Computed values

Task: estimate the r2SCAN+U, with HSE06's ε∞ result for NiCoV4O12 (nickel cobalt vanadium oxide) in #5.
Answer: highest Γ-point phonon frequency including LO–TO splitting 1039 1/cm

Q: What does r2SCAN+U, with HSE06's ε∞ give for FeV2O6 in C2/m?
A: The highest Γ-point phonon frequency including LO–TO splitting is 983 1/cm and the refractive index for light polarised along the slowest principal axis is 2.31.

Task: estimate the r2SCAN, with HSE06's ε∞ result for CsGdZnO3 (cesium gadolinium zinc oxide) in #63.
Answer: highest Γ-point phonon frequency including LO–TO splitting 592 1/cm and static birefringence 2.72

Q: What does r2SCAN+U, with HSE06's ε∞ give for Y2Cr2O7 (yttrium chromium oxide) in #88?
A: The highest Γ-point phonon frequency including LO–TO splitting is 748 1/cm and the refractive index for light polarised along the slowest principal axis is 2.43.

Q: What does r2SCAN+U, with HSE06's ε∞ give for NaV2O4 in Pmmn?
A: The highest Γ-point phonon frequency including LO–TO splitting is 745 1/cm and the refractive index for light polarised along the slowest principal axis is 2.57.

Task: estimate the r2SCAN+U+rVV10, with HSE06's ε∞ result for YMoO3 (yttrium molybdenum oxide) in #62.
Answer: highest Γ-point phonon frequency including LO–TO splitting 694 1/cm and summed width of the hyperbolic frequency windows 315 1/cm

Task: estimate the r2SCAN+U, with HSE06's ε∞ result for TlFeMo2O8 in P-3.
Answer: highest Γ-point phonon frequency including LO–TO splitting 971 1/cm and refractive index for light polarised along the slowest principal axis 1.94

Task: estimate the r2SCAN, with HSE06's ε∞ result for MgFeGaO4 (magnesium iron gallium oxide) in #91.
Answer: highest Γ-point phonon frequency including LO–TO splitting 744 1/cm

Q: What does r2SCAN+U, with HSE06's ε∞ give for CuHgMn2O6 (copper mercury manganese oxide) in #2?
A: The highest Γ-point phonon frequency including LO–TO splitting is 696 1/cm and the static birefringence is 0.431.